Simulation summary

Formula  Space group  Method  Result
Sc6Sn2As (scandium tin arsenide)  P-62m  r2SCAN meta-GGA  volumetric mass density 4.80 g cm⁻³; energy relative to competing phases 29 meV atom⁻¹; cohesive energy per atom 4.52 eV per atom; N(EF) 0.87 per eV per atom
SnP2S  Pmn21  optB86b-vdW  mean atomic volume 21.3 Å³/atom
Hf3Rh2C2  I4/mmm  r2SCAN meta-GGA  mean atomic volume 14.2 Å³/atom
BaZrSe3 (barium zirconium selenide)  Cmc2_1  r2SCAN+rVV10  calculated bandgap energy 0.00 eV